Simulation summary

BaCaMnCoO<sub>5</sub> (space group I4/mmm, tetragonal) | N12 (remark: doubtful: it includes the strain energy of another functional's geometry) | enthalpy of mixing ΔH<sub>mix</sub> from the P4/mmm end members BaCaMn<sub>2</sub>O<sub>5</sub> and BaCaCo<sub>2</sub>O<sub>5</sub> -19.96 meV atom⁻¹